Computed values

[r²SCAN shifted to the HSE06 gap] BaC₄O₄ [I4/mcm]: onset of direct absorption at 1 per μm = 4.28 eV, calculated onset above band gap = 0.13 eV, onset of direct absorption at 10 per μm = 4.71 eV, direct absorption at 589 nm = 0.00 per μm, efficiency of an ideal solar cell 0.5 μm thick by direct absorption = 0.0 %
[r²SCAN] MgNiIrAl [F4̄3m]: bulk modulus = 156 GPa
[r²SCAN] YbO₂ [C2/m]: mean electron effective mass = 29.00 m_e
[r²SCAN+rVV10] Cu₂TeCl₆ [R3̄]: distance to the next valence band = 0.00 eV